Computed values

Calculations on Hf substituting for Ti in TiNi2Sn (space group Fm-3m) (1 in 8) with HSE06 hybrid DFT yield a density of states within about 0.4 eV of the Fermi level of 0.383 states/eV per atom. With HISS, we obtain for CaAg₂Si₂ (space group Fmmm, orthorhombic) a density of states within about 0.4 eV of the Fermi level of 0.231 states/eV per atom.